{"formula": "TiNb2Sb", "sg": "P42/mmc, no. 131", "xc": "r2SCAN", "cell parameter a [angstrom]": 5.256, "unit cell dimension c [angstrom]": 5.262}
{"formula": "SrLa5In4", "sg": "P4/mmm, no. 123", "case": "substitutional Ga impurity at the In site (site 2 of 2), 1 in 16", "xc": "r2SCAN", "cell parameter a [angstrom]": 3.941, "unit cell dimension c [angstrom]": 22.10, "mean dopant-site bond length (CN = 8) [angstrom]": 3.338, "change in average atomic volume [%]": -0.625}
{"formula": "ordered Mg0.5Zn0.5SiP2", "sg": "I-4, no. 82", "case": "substitutional In impurity at the Mg site, 1 in 5", "xc": "r2SCAN", "cell parameter a [angstrom]": 5.522, "unit cell dimension c [angstrom]": 10.45, "mean dopant-site bond length (CN = 4) [angstrom]": 2.534, "change in average atomic volume [%]": 0.036}
{"formula": "Hf3S5Te", "sg": "P3m1", "xc": "r2SCAN+D3(BJ)", "cell parameter a [angstrom]": 3.677, "unit cell dimension c [angstrom]": 18.17}
{"formula": "ZrRuP", "sg": "P31m", "case": "Sb substituting for P (next to 3 Ru and 6 Zr), 1 in 9", "xc": "r2SCAN", "cell parameter a [angstrom]": 6.530, "unit cell dimension c [angstrom]": 3.816, "mean dopant-site bond length (CN = 9) [angstrom]": 2.798, "change in average atomic volume [%]": 2.829}
{"formula": "Ga2AlAsTe3", "sg": "Cm", "xc": "HSE06", "cell parameter a [angstrom]": 13.75, "cell length b [angstrom]": 4.122, "unit cell dimension c [angstrom]": 7.208, "theoretical density [g cm⁻³]": 5.134, "avg. NN distance r_NN [angstrom]": 2.542, "β angle of the conventional unit cell [degrees]": 98.85}
{"formula": "ordered In0.8Ga0.2As0.8Sb0.2", "sg": "I-4m2, no. 119", "xc": "r2SCAN", "cell parameter a [angstrom]": 4.328, "unit cell dimension c [angstrom]": 30.52, "theoretical density [g cm⁻³]": 5.522, "avg. NN distance r_NN [angstrom]": 2.624, "minimum atomic pair distance r_min [angstrom]": 2.527}
{"formula": "In2S", "sg": "P31m", "xc": "r2SCAN", "cell parameter a [angstrom]": 6.696, "unit cell dimension c [angstrom]": 5.940, "theoretical density [g cm⁻³]": 5.652, "avg. NN distance r_NN [angstrom]": 2.748, "minimum atomic pair distance r_min [angstrom]": 2.691, "measured": "In2S (phase not stated): density 5.87 g/cm³"}